| Compound | Symmetry | Case | Functional | Remark | Result |
|---|---|---|---|---|---|
| rhombohedral Lu2O3 | R-3c, No. 167 | electron carriers | HSE06 + spin-orbit coupling | - | S (300 K, doping 1e+18 cm⁻³) -375 μV/K; S (300 K, doping 1e+19 cm⁻³) -187 μV/K; S (300 K, doping 1e+20 cm⁻³) -56 μV/K |
| Ag2InAlSe4 | I-4 | holes | r2SCAN + spin-orbit coupling | The undoped crystal's own electrons and holes change the coefficient by 10 μV/K or more up to 10¹⁸ per cm³ at 900 K, and the second set's often at heavier doping and lower temperature too. Those values hang on the gap, and on giving electrons and holes the same relaxation time. r2SCAN usually makes a gap too narrow. HSE06 gives these bands a gap of 1.57 eV | S (300 K, doping 1e+18 cm⁻³) 540 μV/K; S (300 K, doping 1e+19 cm⁻³) 347 μV/K; S (300 K, doping 1e+20 cm⁻³) 187 μV/K; S (300 K, doping 1e+21 cm⁻³) 87 μV/K |
| orthorhombic AuCsTe | Pmma, No. 51 | p-type transport | HSE06 + spin-orbit coupling | - | S (300 K, doping 1e+18 cm⁻³) 456 μV/K; S (300 K, doping 1e+19 cm⁻³) 265 μV/K; S (300 K, doping 1e+20 cm⁻³) 116 μV/K; S (300 K, doping 1e+21 cm⁻³) 28 μV/K |
| monoclinic BiAsSe3 | P2_1/m, No. 11 | electron carriers | r2SCAN + spin-orbit coupling | The undoped crystal's own electrons and holes change the coefficient by 10 μV/K or more up to 10¹⁹ per cm³ at 600 K and up to 10²⁰ at 900 K, and the second set's often at heavier doping and lower temperature too. Those values hang on the gap, and on giving electrons and holes the same relaxation time. r2SCAN usually makes a gap too narrow. HSE06 gives these bands a gap of 0.67 eV | S (300 K, doping 1e+18 cm⁻³) -397 μV/K; S (300 K, doping 1e+19 cm⁻³) -212 μV/K; S (300 K, doping 1e+20 cm⁻³) -96 μV/K; S (300 K, doping 1e+21 cm⁻³) -46 μV/K |